Calculated properties

compound, symmetry, system, method, remark, result
gaseous Ga(NCO)3, -, name: tris(isocyanato)gallium, binary-encounter-Bethe (BEB) theory on G0W0 levels//ωB97X-D3(BJ), not checked against measurements, total ionisation cross section σ_ion for 12 eV electrons 0.0462 Å²; total ionisation cross section σ_ion for 15 eV electrons 1.15 Å²; total ionisation cross section σ_ion for 20 eV electrons 3.79 Å²; total ionisation cross section σ_ion for 30 eV electrons 8.65 Å²; total ionisation cross section σ_ion for 50 eV electrons 13.6 Å²; total ionisation cross section σ_ion for 70 eV electrons 15.3 Å²
polar o-HfO2 with 12.5% of the cations replaced by Eu and 3.12% of the O sites left vacant as compensation, -, "zero stress, one Hf28Eu4O62 SQS supercell, best unconstrained minimum-energy path found for switching 32 f.u.", HSE06 on r2SCAN+rVV10 geometries, 4f levels left out, calculated bandgap energy (at the transition state) 5.40 eV
crystalline BP (F-43m) containing 3.12 Cd_B impurities per hundred B sites (1.3×10²¹ cm⁻³), -, "periodically doped with neutral impurities, r2SCAN cell parameters from before doping", r2SCAN, not checked against measurements, mean normal strain (εxx + εyy + εzz)/3 on freeing the cell 0.922 %; linear lattice dilation per unit dopant density 6.88 Å^3; calculated band gap change due to dopant-induced lattice strain alone 0.038 eV
the reaction Al(N(CH3)2)2(Cp)* → Al(N(CH3)2)2* + (Cp)* on Al-terminated D023-ZrAl3(110), -, -, harmonic transition-state theory on r2SCAN+rVV10//rev-vdW-DF2, the same calculation in rev-vdW-DF2 missed its lab check on barriers, log10 of the forward rate coefficient in s⁻¹ at 200 °C 7.5; log10 of the forward rate coefficient in s⁻¹ at 300 °C 8.4; log10 of the forward rate coefficient in s⁻¹ at 400 °C 9.1; log10 of the reverse reaction rate per site in s⁻¹ at unit coverages and 300 °C 5.3; reactive sticking coefficient at 300 °C (log10) 0.0
amorphous In-Zn oxide (In:Zn = 1:3), -, "O atom (bonded to 4 Zn; 3.81 Å from the defect) at an O vacancy holding two H (charge 0; as two H on metals; the missing O was bonded to 1 In and 3 Zn; nearest metals In at 2.0 Å, Zn at 2.1 Å, Zn at 2.1 Å, Zn at 2.3 Å and In at 3.3 Å)", LAK on r2SCAN geometries, such values missed their lab check; a learned potential made the glass, nuclear quadrupole coupling constant C_Q of ¹⁷O 1.54 MHz
monoclinic ZrO2, P21/c, "carbon-tantalum pair (C_O–Ta_Zr), charge -1, on the O site with 4 Zr at 2.15 to 2.27 Å, atom: Ta with 1 C at 1.98 Å and 6 O at 2.01 to 2.27 Å, part of the defect", HSE06 ΔSCF on r2SCAN geometries, "such values missed their lab check, which had only other elements; the frozen core may make Ta's shifts 10 to 20% too large", Ta 4f binding energy minus that of tantalum substituting for zirconium in charge state +1 -2.03 eV
gas-phase ion-pair formation e⁻ + VO(OEt)3 → V(OEt)3⁺ + O⁻ + e⁻, -, -, ωB97M-V//ωB97X-D3(BJ), not checked against measurements, 0 K thermochemical threshold energy 10.92 eV
reaction Ir(CH2CHCHCH2)(Cp)* → Ir(CH2CHCCH2)(Cp)* + H* on Ir(111) precovered with 5.6 NH per nm², -, 1.61 nm² surface supercell, rev-vdW-DF2, "the layer has a lower arrangement that the search missed; counts from the reactant's rearranged layer; the top may be too high, as its layer is in a higher form than the reactant's; the search may have missed a lower arrangement of the layer", "breaking C-H bond distance at the TS 1.41 angstrom; ν_imag of the transition state (magnitude, slab frozen) 445 cm^-1; q_ads(TS), net Bader charge -0.06 e; ΔE_ZPE‡ for the forward reaction -0.18 eV"
β-Ga2O3, C2/m, "Si on Ga's site next to Zn on Ga's site, in its lowest form at each charge", r2SCAN, not checked against measurements, "Ω_rel at q = 0 -2.4 Å^3; slope of the defect formation energy versus biaxial strain in the (001) plane (tensile positive) for charge state 0 24 meV/%; strain derivative of the defect formation energy under uniaxial tension along [100], charge state 0 0 meV/%"
"aqueous cleavage of the Ge-Ge bond of Ge(OH)-Ge at a corner of a ten-atom cage cut from germanium and capped with H, as on a (111) face (a cluster model of germanium) by water", -, "microsolvated by 3 additional waters, in pure water, associative channel", LC-ωPBE-D3(BJ)/SMD//B3LYP-D4, this method missed its lab check, "reactant-complex free energy at 25 °C, referenced to the free reactants 8.6 kJ/mol; free energy of intermediate 1 (adduct) at 25 °C with respect to the separated reactants 143.1 kJ/mol; Gibbs energy of the 2nd intermediate with respect to the infinitely separated reactants at 25 °C (bond ruptured, new group attached to the centre) 158.7 kJ/mol; INT3 free energy at 25 °C referenced to infinitely separated reactants (after bond scission, with a new group on the reaction center) 155.6 kJ/mol; ΔG of the product complex vs. separated reactants (25 °C) 23.7 kJ/mol"
amorphous indium gallium oxide with an atomic In:Ga ratio of 3:1, -, "In atom (bonded to 5 O; 3.84 Å from the defect) at interstitial H (charge -1; as a hydroxyl; nearest metals In at 2.4 Å, Ga at 2.6 Å, In at 2.6 Å, In at 2.7 Å and In at 2.8 Å)", r2SCAN, "such values missed their lab check, which had only other elements; a learned potential made the glass; it may ionize in a larger cell; metals trap two of the electrons, and in HSE06 such forms are almost never as stable as charge +1", QCC C_Q for In-115 206 MHz; quadrupolar asymmetry 0.69
amorphous In-Ga-Zn-O (In:Ga:Zn = 1:1:2), -, "Ga atom (bonded to 5 O; to 4 O without the defect; 3.44 Å from the defect) at an O vacancy (charge +2; the missing O was bonded to 4 Zn; nearest metals Zn at 1.9 Å, Zn at 2.2 Å, Zn at 2.4 Å, Zn at 2.7 Å and Zn at 2.9 Å)", LAK on r2SCAN geometries, such values missed their lab check; a learned potential made the glass, ⁷¹Ga C_Q -15.9 MHz
a bilayer of ZrSSe (S-Zr-Se from the bottom) midway between AbC AbC and AbC BcA stacking, -, "sites lettered from the bottom, anions in capitals", rev-vdW-DF2, not checked against measurements; sensitive to the choice of valence shells, relative stacking energy (AbC AbC taken as zero) 30.07 meV per unit cell; interlayer distance between facing atomic planes 3.115 angstrom
step AlH(CH3)2Cl* + Cu* -> AlH(CH3)Cl* + Cu(CH3)* over Al/Cu-terminated θ CuAl2(101), -, -, RPBE//rev-vdW-DF2, "a bond is so stretched that an adsorbate may be little more than its pieces; the saddle is only one stage's, and another may be higher; the barrier may be far too high, as the path may not begin at the reactant's lowest pose; DFT didn't follow the whole path", activation energy relative to the separately adsorbed reactants 0.90 eV
the reaction AlCpCl2* → AlCl2* + (Cp)* on Al/Rh-terminated RhAl(110), -, -, rev-vdW-DF2, "this method missed its lab check; an adsorbate's ring lies on the surface, and has nearly left its metal", activation energy (Ea) relative to the adsorbed reactant state 0.32 eV
Co_i in amorphous GeSe, -, "charge state 0, averaged over the lowest-energy site in each cell", HSE06 on r2SCAN geometries, not checked against measurements; a learned potential made the glass; an electronic state is unsure, solution energy relative to an isolated Co atom -3.63 eV